Simulation summary

Within DFT-PBEsol, cinnabar-type CdTe (on the lattice of HgTe) is found to have a shear modulus (Hill average) of 17.47 GPa, a Young's modulus (Hill average) of 45.14 GPa, an elastic constant C44 of 19.83 GPa and a transverse speed of sound in a polycrystal of 1.619 km/s. In experiments on unstrained CdTe (F-43m), the shear modulus is 14.2 GPa. In experiments on unstrained CdTe (zincblende, F-43m), the Young's modulus is 37 GPa and the transverse speed of sound is 1.7 km/s (300 K).
Fe3TlSe3 (space group P63/m) was studied in PET-OMat-S (machine-learned potential), where its shear modulus (Hill average) equals 9.32 GPa, its Young's modulus (Hill average) equals 24.99 GPa, its elastic constant C11 equals 32.02 GPa, its elastic constant C12 equals 23.55 GPa, its elastic constant C13 equals 10.31 GPa and its elastic constant C33 equals 94.61 GPa.
InAg₃Au (space group R3m) (-1.5% biaxial strain in the (0001) plane) was studied in DFT-PBEsol, where its density of states within about 0.2 eV of the Fermi level equals 0.272 states/eV per atom and its mean in-plane stress, positive in tension equals -2.694 GPa.
Within DFT-PBEsol, ScYSi₂O₇ (space group C2) (+1.6% biaxial strain in the (100) plane) is found to have a volume of 12 Å³ per atom.